Simulation summary

Task: estimate the r2SCAN+rVV10 result for a Na dopant on a Ge site (Na_Ge) in CuAl2-type iron digermanide (1-in-16 replacement).
Answer: DOS within ~0.4 eV of E_F 0.423 states/eV per atom, spin polarization around the Fermi energy -13.46 %, total magnetic moment per cell 14.09 Bohr magnetons and maximum site-projected spin moment 2.209 Bohr magnetons

Q: What does GGA-PBEsol give for a SnZnPdIr(100) slab (space group No. 119) (10.3 Å thick)?
A: The DOS within ~0.2 eV of E_F is 0.425 states/eV per atom.

Q: What does OFR2 give for GaRhZr4 (space group No. 97) (remark: doubtful: it includes the strain energy of another functional's geometry)?
A: The ΔH_f is -0.5 eV/atom.

Q: What does optB88-vdW give for a Sb dopant on a Te site (Sb_Te) (site 2 of 2) in Zn3Cd3S4Te2 (space group No. 156) (1-in-8 replacement) (remark: doubtful: the moment doesn't fit the electron count, so bands are partly filled on this k-mesh)?
A: The total magnetic moment per cell is 0.556 Bohr magnetons and the maximum site-projected spin moment is 0.117 Bohr magnetons.

Q: What does GGA-PBEsol give for a PtLaGe3(110) slab (space group No. 10) (12.0 Å thick) (remark: doubtful: the cells may differ in a second way, such as a distortion that only some of them made, so their differences needn't come from the stated change)?
A: The surface energy σ is 1.0 J/m^2.

Task: estimate the r²SCAN result for a neutral Hf-on-Sb antisite in Hf2CSb (space group P63/mmc) (32-atom cell, from the pure elements).
Answer: defect formation energy 2.4 eV

Q: What does r²SCAN give for Hg substituting for Ga (site 2 of 6) in a sheet of Ga6Te5Se (1 in 18)?
A: The substitution energy E_sub is 1.3 eV.

Q: What does MS-B86bl give for ZrHfCN (space group No. 99)?
A: The DOS within ~0.4 eV of E_F is 0.231 states/eV per atom.